Simulation summary

* aqueous [La(C2H6O7P2)(H2O)6]⁺, square antiprismatic, singlet, ligand bound by 2 phosphoryl O, protonated at alcohol O and phosphoryl O ×2; ligand, in any protonation state: 1-hydroxyethane-1,1-diphosphonate: B3LYP-D4/C-PCM with 12 explicit outer waters mean bond length from La to the ligand's phosphoryl O 2.510 Å, mean bond length from La to water 2.654 Å, number of hydrogen bonds donated to the outer waters 12, number of hydrogen bonds accepted from the outer waters 7